Simulation summary

Crystal  Symmetry  Theory  Remark  Energy relative to the composition-weighted average of In2PAs and In2NAs in their R3m forms [meV atom⁻¹]
In8P3NAs4  R3m  DFT (r2SCAN)  doubtful: it includes the strain energy of another functional's geometry  17.54